When Sc as a dilute alloying solute in monoclinic Ta5HfC6 (#12) is calculated with r²SCAN, the Sc solution enthalpy is -2.53 eV, the heat of solution of scandium at its solubility limit is -0.01 eV and the relaxation volume of the Sc solute is -0.8 Å^3.

When a dilute Sc solute in FeCo4Ga (C2/m) is calculated with r²SCAN, the Sc solution enthalpy is -0.46 eV, the heat of solution of scandium at its solubility limit is 0.63 eV and the relaxation volume of the Sc solute is 6.4 Å^3.

When Sc as a dilute alloying solute in ε-Fe2N-type tungsten semicarbide is calculated with r²SCAN, the Sc solution enthalpy is -1.62 eV, the heat of solution of scandium at its solubility limit is -0.38 eV and the relaxation volume of the Sc solute is 2.8 Å^3.

We ran r²SCAN on a dilute Sc solute in Hf2CoSi2 (C2/m) and found that its Sc solution enthalpy is -1.38 eV, its heat of solution of scandium at its solubility limit is -0.07 eV and its relaxation volume of the Sc solute is 0.9 Å^3.

We ran r²SCAN on a dilute Sc solute in Zr7N8 (P-1) and found that its Sc solution enthalpy is -3.39 eV, its heat of solution of scandium at its solubility limit is 0.16 eV and its relaxation volume of the Sc solute is -1.5 Å^3.

We ran r²SCAN on Sc as a dilute alloying solute in MAX-phase niobium gallium carbide and found that its Sc solution enthalpy is -1.32 eV, its heat of solution of scandium at its solubility limit is 0.00 eV and its relaxation volume of the Sc solute is 4.4 Å^3.

We ran r²SCAN on Sc as a dilute alloying solute in monoclinic Mo2Ta2C3 (#12) and found that its Sc solution enthalpy is -2.18 eV, its heat of solution of scandium at its solubility limit is 0.06 eV and its relaxation volume of the Sc solute is 0.7 Å^3.

We ran r²SCAN on a dilute Sc solute in Zr8C3N4 (C2/m) and found that its Sc solution enthalpy is -0.67 eV, its heat of solution of scandium at its solubility limit is 0.35 eV and its relaxation volume of the Sc solute is -1.2 Å^3.

We ran r²SCAN on Sc as a dilute alloying solute in orthorhombic AlFeSi2 (#63) and found that its Sc solution enthalpy is -1.15 eV, its heat of solution of scandium at its solubility limit is 0.67 eV and its relaxation volume of the Sc solute is 4.7 Å^3.

We ran r²SCAN on Sc as a dilute alloying solute in rhombohedral Co6Nb5Ta2 (#166) and found that its Sc solution enthalpy is 0.05 eV, its heat of solution of scandium at its solubility limit is 0.51 eV and its relaxation volume of the Sc solute is 1.5 Å^3.

When Sc as a dilute alloying solute in tetragonal ordered Hf0.8Zr0.2C (#87) is calculated with r²SCAN, the Sc solution enthalpy is -1.13 eV, the heat of solution of scandium at its solubility limit is 0.07 eV and the relaxation volume of the Sc solute is -0.9 Å^3.

When Sc as a dilute alloying solute in orthorhombic Pt3MoSi4 (#62) is calculated with r²SCAN, the Sc solution enthalpy is -0.92 eV, the heat of solution of scandium at its solubility limit is 1.74 eV and the relaxation volume of the Sc solute is 6.6 Å^3.